formula & space group & system & method & remark & ballistic conductance ratio G/G_clean (same crystallographic direction) \\
\hline
tetragonal tantalum phosphide & I4_1md & free-standing 1.14 nm thick (001) film, asymmetric slab of 8 atomic layers, ordered Cl adlayer (9 atoms/nm²) on the Ta-terminated top surface, 300 K, transport along the higher-conductivity in-plane <100> direction & RPBE on rescaled r2SCAN geometries & not checked against measurements; for the clean film: functionals differ widely on its moments & 0.944 \\